Calculated properties

formula, symmetry, method, remark, energy relative to the composition-weighted average of MgMoO₄ and CaMoO₄ in their P2/c forms [meV atom⁻¹]
CaMgMo₂O₈, P2, LDA, doubtful: it includes the strain energy of another functional's geometry, 21.40